First-principles data

Calculations on a surface Al atom (bonded to 6 Ni and 2 Al, and to N of the adsorbate; 0.2 Å above the adsorbate-free surface's top heavy atom) beside intact adsorbed aniline on bare NiAl(110) (coverage 1.08 per nm²) with RPBE ΔSCF on r²SCAN+rVV10 geometries (remark: its lab check passed, but had no case like this) yield a core-level Al 2p3/2 binding-energy shift (relative to the substrate's own line) of 0.29 eV.
Calculations on a C atom (bonded to H, 2 C and Ru, and to Rh of the surface) of intact adsorbed Ru(EtCp)2 on pristine Rh(111) (coverage 1.01 per nm²) with r²SCAN on r²SCAN+rVV10 geometries (remark: partly dissociated, with a bond stretched by over 18%) yield a Bader charge of C (ground state) of -0.16 e, a Bader charge of C (with the core hole, counting its charge) of -1.22 e and an adsorbate's gain of Bader electrons with the core hole (which overstates the charge transfer) of 0.82.
Calculations on the Ta(HF)(NH)F4 adsorbate on an ε-TaN(10-11) slab with N termination with rev-vdW-DF2 (remark: a bond is so stretched that an adsorbate may be little more than its pieces; some starts fell apart, so it may be short-lived) yield a Ta-N bond length within the adsorbate of 2.03 Å and a N-H bond length within the adsorbate of 1.03 Å.
With transition-state theory on r²SCAN+rVV10, we obtain for the reaction Hf(OtBu)4 → C16H35HfO4* + H* (by C-H scission; Hf(OtBu)4 = tetrakis(tert-butoxo)hafnium) at a full inhibitor layer of butylphosphonic acid (bound by BuPO3H2 → PC4H10O3* + ½ H2; 5.7 per nm²) on bare Ru(0001) surface (1.57 nm² cell, gas at 10 Pa) (remark: not checked against measurements; a surface atom is drawn up, over an unknown barrier; from a constrained structure, not a true saddle; its electronic state is in doubt; the final products' energy is unknown; the reference layer relaxed to a lower form; with estimated vibrations) a log10 of the net rate per site in s⁻¹, ignoring competing reactions (150 °C) of -100.4, a log10 of the net rate per site in s⁻¹, ignoring competing reactions (250 °C) of -82.3 and a log10 of the net rate per site in s⁻¹, ignoring competing reactions (350 °C) of -70.0.
With rev-vdW-DF2, we obtain for the reaction Ir(MeCp)* + H* → Ir* + MeCpH* on Ir(211) (MeCpH: 1-methylcyclopentadiene) (remark: this method puts whole depositions too far uphill) a reaction energy (each species adsorbed separately) of 0.28 eV.
With DFT-HSE06, we obtain for polar orthorhombic (Pca2_1) Hf0.5Zr0.5O2, Gd on 12.5% of cation sites, Ge on 6.25% of cation sites, compensating O vacancies on 3.12% of O sites (stress-free, one quasi-random Hf13Zr13Gd4Ge2O62 cell) a mean static permittivity (at fixed strain) of 23.3, a static permittivity along the long axis a (at fixed strain) of 20.6, a static permittivity along b (at fixed strain) of 24.5 and a static permittivity along the polar axis c (at fixed strain) of 25.0.
With RPBE//rev-vdW-DF2, we obtain for the reaction HCOO* → HCO* + O* on Ni(111) an activation barrier from the adsorbed reactant of 1.34 eV.
With LAK on r²SCAN geometries, we obtain for an O atom (bonded to 2 In and 2 Ga; 2.57 Å from the defect) at an O vacancy holding one H (charge +1; as H on metal; the missing O was bonded to 2 Ga and 1 Zn; nearest metals Ga at 1.9 Å, Zn at 1.9 Å, Ga at 2.4 Å, Ga at 2.4 Å and Ga at 3.4 Å) in non-crystalline In–Ga–Zn oxide with [In]:[Ga]:[Zn] = 2:1:1 (remark: such values missed their lab check; a learned potential made the glass) a quadrupole coupling C_Q of ¹⁷O of 1.64 MHz.